{"compound": "(110)-oriented Al2PAs surface", "space_group": "Pmn21", "system": "t_film = 6.8 Å", "method": "PW91", "electron affinity χ [eV]": 3.85}
{"compound": "MgZnO2", "system": "(110) film, parent-cubic {100} orientation, thickness of about 8 Å, with replacement of the outermost zinc by beryllium", "method": "DFT-PBEsol", "electron affinity χ [eV]": 3.04}
{"compound": "GeO2", "system": "(001) film, ≈7 Å thick, Ge → Hf substitution at the outermost Ge sites", "method": "SCAN", "electron affinity χ [eV]": 2.24}
{"compound": "(010)-oriented Al3AsSb2 surface", "space_group": "Imm2", "system": "t_film = 6.4 Å", "method": "PBE+D3", "electron affinity χ [eV]": 4.89}
{"compound": "CdCl2-type CdBr2", "space_group": "R-3m", "system": "sheet, 3 layers", "method": "PBE+D3", "electron affinity χ [eV]": 4.29}
{"compound": "MoSeTe", "space_group": "Pmma", "system": "sheet, layer count 2", "method": "DFT (LDA)", "electron affinity χ [eV]": 4.23}
{"compound": "InGaSe2", "system": "Cd substituting for In in a sheet, 1 in 9", "method": "DFT-r2SCAN", "remark": "doubtful", "electron affinity χ [eV]": 5.97}
{"compound": "(11-20)-oriented GaAlSb2 surface", "space_group": "R3m", "system": "t_film = 8.8 Å", "method": "DFT-HSE06", "electron affinity χ [eV]": 3.77}
{"compound": "SnGeS2Se2", "space_group": "Pm", "system": "sheet, layer count 2", "method": "SCAN", "remark": "doubtful", "electron affinity χ [eV]": 6.07}
{"compound": "(010)-oriented RuTeSe surface", "space_group": "Pmn21", "system": "t_film = 18.5 Å", "method": "DFT-PBE", "electron affinity χ [eV]": 4.53}
{"compound": "(11-20)-oriented MgZn2Te3 surface", "space_group": "P3m1", "system": "t_film = 8.9 Å", "method": "DFT-HSE06", "electron affinity χ [eV]": 3.22}
{"compound": "(001)-oriented β-Li2SO4 surface", "system": "t_film = 7.9 Å", "method": "DFT-r2SCAN", "electron affinity χ [eV]": 0.73}
{"compound": "(110)-oriented NaI surface", "space_group": "Fm-3m", "system": "t_film = 11.3 Å", "experiment": "NaI (Fm-3m): electron affinity 1.5 eV", "method": "DFT-HSE06", "electron affinity χ [eV]": 2.13}
{"compound": "Bi2Te3", "space_group": "R-3m", "system": "sheet, layer count 2", "experiment": "Bi2Te3 (R-3m): electron affinity 5.2 eV", "method": "r²SCAN+D3(BJ)", "electron affinity χ [eV]": 4.34}
{"compound": "SiGe", "space_group": "P-6m2", "system": "(11-20) surface, 11.7 Å film, hydrogen-capped", "method": "DFT-PBE", "electron affinity χ [eV]": 3.42}
{"compound": "(0001)-oriented InCu3O2 surface", "space_group": "R-3m", "system": "t_film = 9.8 Å", "method": "RPBE", "electron affinity χ [eV]": 4.12}
{"compound": "(11-20)-oriented LuYO3 surface", "space_group": "P3m1", "system": "t_film = 5.4 Å", "method": "DFT-PBE", "electron affinity χ [eV]": 1.71}
{"compound": "(001)-oriented pseudobrookite MgTi2O5 surface", "system": "t_film = 14.8 Å", "method": "DFT (LDA)", "electron affinity χ [eV]": 4.13}
{"compound": "(11-20)-oriented MgZn4S4Se surface", "space_group": "R3m", "system": "t_film = 7.7 Å", "method": "DFT-PBEsol", "electron affinity χ [eV]": 3.55}
{"compound": "In2TeSe", "system": "sheet", "method": "LAK", "remark": "doubtful", "electron affinity χ [eV]": 3.93}
{"compound": "(110)-oriented zinc blende AlP surface", "system": "t_film = 7.8 Å", "method": "HSEsol", "electron affinity χ [eV]": 4.18}
{"compound": "Cs2ZrI6", "space_group": "Fm-3m", "system": "(111) surface, 6.7 Å film", "method": "WC", "electron affinity χ [eV]": 3.74}
{"compound": "(110)-oriented KAlTi2O6 surface", "space_group": "Amm2", "system": "t_film = 6.4 Å", "method": "DFT-r2SCAN", "electron affinity χ [eV]": 3.26}
{"compound": "(11-20)-oriented Ge3Si surface", "space_group": "P3m1", "system": "H-passivated thin film, t = 5.9 Å", "method": "DFT-PBEsol", "electron affinity χ [eV]": 3.07}
{"compound": "(010)-oriented GeSi7 surface", "space_group": "Cmm2", "system": "H-passivated thin film, t = 14.2 Å", "method": "DFT (LDA)", "electron affinity χ [eV]": 4.16}
{"compound": "Ge2SSe", "space_group": "P21/m", "system": "sheet, number of layers: 1", "method": "rev-vdW-DF2", "electron affinity χ [eV]": 3.50}
{"compound": "Ag2ZnSnO4", "space_group": "C2/m", "system": "(010) surface, 8.0 Å film", "method": "DFT-HSE06", "remark": "doubtful: the step to a band edge, which was taken from another method's bands, may not hold here", "electron affinity χ [eV]": 4.96}
{"compound": "rutile (TiO2)", "system": "(101) slab, t_film = 9.9 Å", "experiment": "TiO2 (rutile, P42/mnm): electron affinity 3.9 eV (approximate)", "method": "AM05", "electron affinity χ [eV]": 4.43}
{"compound": "(0001)-oriented beta-Si3N4 surface", "system": "t_film = 5.9 Å", "experiment": "Si3N4 (amorphous): electron affinity 2.1 eV", "method": "DFT-PBEsol", "electron affinity χ [eV]": 3.98}
{"compound": "oldhamite (CaS)", "system": "(001) slab, t_film = 8.5 Å", "method": "DFT-PBEsol", "electron affinity χ [eV]": 2.47}
{"compound": "(11-20)-oriented TlInS2-III surface", "space_group": "P63/mmc", "system": "t_film = 9.6 Å", "method": "DFT-PBEsol", "electron affinity χ [eV]": 4.01}
{"compound": "C", "system": "phosphorus at a substitutional site in a sheet, site fraction 1/32", "method": "DFT-HSE06", "electron affinity χ [eV]": 3.99}